DFT-r2SCAN run on tetragonal cerium nickel silicide CeNi9Si4 (No. 140) finished: field gradient Vzz (Si) = -1.67 ×10²¹ V/m², field gradient's asymmetry (Si) = 0.81
DFT-r2SCAN run on orthorhombic Ag7Zn2Al2 intermetallic (No. 44) finished: states at the Fermi level per eV per atom of its element (Ag 4d) = 0.045, states at the Fermi level per eV per atom of its element (Zn 3d) = 0.005, states at the Fermi level per eV per atom of its element (Al 3p) = 0.51
DFT-r2SCAN run on tetragonal Rh5IrZn4 intermetallic (No. 123) finished: nearest neighbours (Rh–Zn) = 2.56 Å, nearest neighbours (Rh–Ir) = 2.69 Å
r2SCAN+U run on rhombohedral titanium vanadium oxide TiVO3 (No. 161) finished: electron effective mass = 4.30 m_e
DFT-r2SCAN run on YPuO4 (P4/mmm) finished: magnetisation = 0.47 T
DFT-r2SCAN run on rhombohedral Ca4AuInPb2 intermetallic (No. 166) finished: formation energy = -0.70 eV/atom
DFT-r2SCAN run on La6In2N (Fm-3m) finished: volume = 30.4 Å³/atom
r2SCAN+rVV10 run on tetragonal Pd5SbSe2 (No. 139) finished: interband ε2 (0.5 eV) = 40, interband ε2 (0.75 eV) = 27, interband ε2 (1 eV) = 16, interband ε2 (1.25 eV) = 18, interband ε2 (1.5 eV) = 21, interband ε2 (2 eV) = 26
r2SCAN+rVV10 run on monoclinic Br4Cl2Ga2Zr (No. 12) finished: electrons per atom (filled shells, Cl 3p) = 5.4, band centre from the valence band top (filled shells, Cl 3p) = -2.39 eV
DFT-HSE06 run on TlCrMo2O8 (P-3m1) finished: calculated band gap = 4.16 eV
DFT-r2SCAN run on orthorhombic Nb12WAl3 intermetallic (No. 47) finished: width of hyperbolic range = 0.00 eV, mean interband ε2 from 800 to 2500 nm = 66
DFT-r2SCAN run on orthorhombic ZrBe intermetallic (No. 63) finished: largest spin moment within a sphere = 0.20 μB
r2SCAN+U run on NiGeAsO6 (P-31c) finished: resistivity times mean free path along worst axis = 70.0 ×10⁻¹⁶ Ω m², spin polarisation of current = -100 %
DFT-r2SCAN run on orthorhombic ZrCo5Ga7 intermetallic (No. 44) finished: states at the Fermi level per eV per atom of its element (Zr 4d) = 0.78, states at the Fermi level per eV per atom of its element (Co 3d) = 0.78, states at the Fermi level per eV per atom of its element (Ga 4s) = 0.033, states at the Fermi level per eV per atom of its element (Ga 4p) = 0.16
DFT-r2SCAN run on MgGe2Se3 (Immm) finished: field gradient Vzz (Mg) = 0.37 ×10²¹ V/m², field gradient's asymmetry (Mg) = 0.23, quadrupole coupling size (Mg) = 1.76 MHz, highest NQR line (Mg) = 0.522 MHz, field gradient Vzz (Ge) = -2.57 ×10²¹ V/m², field gradient's asymmetry (Ge) = 0.15
DFT-r2SCAN run on monoclinic YAu6Al intermetallic (No. 12) finished: absorption of a small sphere in water (400 to 700 nm) = 21 μm²/μm³, absorption of a small sphere in water (700 to 1350 nm) = 3.4 μm²/μm³